Computed values

Formula; Symmetry; System; Functional; Remark; Result; measured
(100)-oriented Ca5In2N4 surface; No. 64; terminated by Ca5In2N4 over Ca5In2N4; r2SCAN meta-GGA; -; work function 2.87 eV; -
(0001)-oriented Ba2Mg12Sn7 surface; No. 147; terminated by BaMg6Sn3 over Sn; r2SCAN meta-GGA; -; specific surface energy 0.66 J m-2; -
Ca5SeS4; No. 12; lithium-on-calcium substitution, site multiplicity 4, Wyckoff letter i, coordinates 0.4, 0, 0.6; r2SCAN with HSE06 band edges; further charges may be stable; "unpaired electron count at charge 0 1; unpaired electron count at charge -1 0.00"; -
defect chalcopyrite ZnGa2Te4; I-4; neutral Zn vacancy, Zn-rich; r2SCAN+rVV10; -; "ΔEf without atomic relaxation 2.61 eV; ΔM_net 0.0 μ_B"; -
BaAg2MnV2O8; P-3; (10-10) surface, ending in O (out of AgVO2) over AgVO (out of AgVO2) and O; r2SCAN+U; -; outward relaxation of surface O atoms relative to the slab center -0.67 Å; -
CaF2; Fm-3m; La on Ca's site next to interstitial H; HSE06 hybrid DFT; -; Eb ((La_Ca-H_i)^{×} from La_Ca^{•} + H_i′, energy released on pairing) 1.00 eV; -
monoclinic indium orthotantalate; -; holmium-on-indium substitution, optimal growth conditions for forming the defect; r2SCAN with HSE06 band edges; -; formation energy (charge 0, Fermi level at VBM) 0.30 eV; -
Ca2ZnN2; No. 139; lithium-on-calcium substitution, optimal growth conditions for forming the defect; r2SCAN with HSE06 band edges; -; E_form (EF at midgap) 1.63 eV; -
Ti6Ni16Si7; No. 225; single arsenic impurity atom; r2SCAN meta-GGA; it replaces Si; "solution energy at the solubility limit 0.24 eV; ΔV 2.6 Å³ per solute atom"; -
(10-11)-oriented Sr6GaN5 surface; No. 193; terminated by GaN over Sr and, on the other side, terminated by Sr over N, Sr and SrN; r2SCAN meta-GGA; -; "averaged surface energy E_surf 0.94 J m-2; offset of occupied surface levels above the VB edge 0.19 eV; mean surface stress (fxx + fyy)/2 (tension positive) 0.0 N/m"; -
InAsSe3; No. 12; antisite selenium on the arsenic sublattice, optimal growth conditions for forming the defect; r2SCAN+rVV10 with HSE06 band edges; further charges may be stable; E_form (EF at midgap) 0.49 eV; -
orthorhombic silicon(IV) sulfide; -; -; r2SCAN+rVV10; -; "convex hull distance ΔE_hull 7 meV atom⁻¹; cohesive energy per atom 4.40 eV/atom; density ρ 2.10 g/cm³"; cohesive energy 4.21 eV per atom (heats of formation), density 2020 kg/m³, or 2.02 g/cm³ (298 K)
(102)-oriented YScAl2 surface; No. 123; terminated by Al over YSc; r2SCAN meta-GGA; -; work function 3.45 eV; -
Ba3Te2O9; P63/mmc; N on O's site, site 6h at 0.86 0.71 0.25; r2SCAN with HSE06 band edges; -; "unpaired electron count at charge +1 0.00; unpaired electron count at charge 0 1; unpaired electron count at charge -1 0.00"; -
gallium metaphosphate (GaP3O9); No. 14; (011)-oriented surface, terminated by a half layer of Ga2O6 over P, from the bulk band edges; r2SCAN meta-GGA; -; conduction band minimum below the vacuum level 2.51 eV; -
magnesium orthotellurate (Mg3TeO6); No. 148; native oxygen interstitial, optimal growth conditions for forming the defect; r2SCAN with HSE06 band edges; -; E_form (EF at midgap) 3.38 eV; -